clean a-HfO₂ surface, reaction [C6H5N]H* + Ru(EtCp)2 → [C6H5N]Ru(EtCp)* + EtCpH (Ru(EtCp)2 = bis(ethylcyclopentadienyl)ruthenium) at a full inhibitor layer of aniline (bound by aniline → C6H6N* + H*; 1.7 per nm²), 1.19 nm² cell, gas at 10 Pa / transition-state theory on HSE06-D3(BJ)//r2SCAN+rVV10 (remark: not checked against measurements; crowded by its periodic images; one patch of a glass that a learned potential made; with estimated vibrations) / Arrhenius activation energy of the reaction from the adsorbed state (250 °C): 3.48 eV / log10 of the rate constant of the reaction from the adsorbed state in s⁻¹ (250 °C): -19.7
methylated amorphous SiO2 (a model of SiOCH), with 2.8 Si-CH3 and 1.4 OH per nm², reaction [C7H18NO2Si]* + Ru(tmm)(CO)3 → [C7H18NO2Si]Ru(tmm)(CO)2* + CO (Ru(tmm)(CO)3 = tricarbonyl(trimethylenemethane)ruthenium) at a full inhibitor layer of (3-aminopropyl)triethoxysilane (bound by APTES + H* → SiC7H18NO2* + C2H6O; 0.7 per nm²), 1.45 nm² cell, gas at 10 Pa / transition-state theory on optB88-vdW//r2SCAN+rVV10 (remark: not checked against measurements; an unconfirmed saddle; one patch of a glass that a learned potential made; the slab may have a lower form; with estimated vibrations) / Arrhenius activation energy of the reaction from the adsorbed state (250 °C): 1.80 eV / log10 of the rate constant of the reaction from the adsorbed state in s⁻¹ (250 °C): -4.2 / log10 of the reverse rate constant in s⁻¹ (250 °C): 3.7 / log10 of the reaction probability per collision (250 °C): -14.4
clean Cu(111) surface, reaction Ru(chd)(CO)3 → Ru(CO)3* + chd* (Ru(chd)(CO)3 = tricarbonyl(1,3-cyclohexadiene)ruthenium) at a full inhibitor layer of pyridine (bound by pyridine → C5H4N* + ½ H2; 4.7 per nm²), less one molecule per cell,, 1.48 nm² cell, gas at 10 Pa / transition-state theory on rev-vdW-DF2//r2SCAN+rVV10 (remark: not checked against measurements; from a constrained structure, not a true saddle; the inhibitors move aside, over an unknown barrier; with estimated vibrations) / Arrhenius activation energy of the reaction from the adsorbed state (250 °C): 2.87 eV / log10 of the rate constant of the reaction from the adsorbed state in s⁻¹ (250 °C): -13.6 / log10 of the reverse rate constant in s⁻¹ (250 °C): -12.6 / log10 of the reaction probability per collision (250 °C): -27.3
clean W(110) surface, reaction C6H6N* + NH3 → aniline + NH2* at a full inhibitor layer of aniline (bound by aniline → C6H6N* + ½ H2; 2.7 per nm²), 1.48 nm² cell, gas at 10 Pa / transition-state theory on optB88-vdW//r2SCAN+rVV10 (remark: r2SCAN+rVV10 missed its lab check on layers' densities and losses; includes a rearrangement of the surface) / Arrhenius activation energy of the reaction from the adsorbed state (250 °C): 0.59 eV / log10 of the rate constant of the reaction from the adsorbed state in s⁻¹ (250 °C): 7.0
clean Ru(0001) surface, reaction SiH2(NEt2)2 → SiH(NEt2)2* + H* (SiH2(NEt2)2 = bis(diethylamino)silane) at a full inhibitor layer of butanethiol (bound by BuSH → C4H9S* + ½ H2; 5.7 per nm²), less one molecule per cell,, 1.57 nm² cell, gas at 10 Pa / transition-state theory on rev-vdW-DF2//r2SCAN+rVV10 (remark: not checked against measurements; an unconfirmed saddle; with estimated vibrations) / Arrhenius activation energy of the reaction from the adsorbed state (250 °C): 1.38 eV / log10 of the rate constant of the reaction from the adsorbed state in s⁻¹ (250 °C): -1.9 / log10 of the reverse rate constant in s⁻¹ (250 °C): 10.7 / log10 of the reaction probability per collision (250 °C): -16.2